Simulation summary

When Pa2TcCu (No. 225) is calculated with r²SCAN, the volume is 19.9 Å^3/atom.
We ran GGA-PBE on Lu2ScIr2Ga3 (No. 187) and found that its volume is 19.2 Å^3/atom.
When KSn2As2 (No. 194) is calculated with r²SCAN, the volume is 28.6 Å^3/atom.
When W11Mo2C13 (P-6m2) is calculated with r²SCAN, the volume is 10.4 Å^3/atom.